DFT results

Task: estimate the HSE result for Ba3GaO4F (I4/mcm, No. 140).
Answer: E_f -2.82 eV atom⁻¹

Q: What does rev-vdW-DF2 give for HfZrVTe6 (R3, No. 146)?
A: The E_f is -0.65 eV atom⁻¹.

Q: What does r2SCAN+D3(BJ) give for C4H9NO4S (Pc, No. 7)?
A: The E_f is -0.65 eV atom⁻¹.

Q: What does TPSS give for TaNbAsO7F (Amm2, No. 38) (remark: doubtful: it includes the strain energy of another functional's geometry)?
A: The E_f is -2.22 eV atom⁻¹.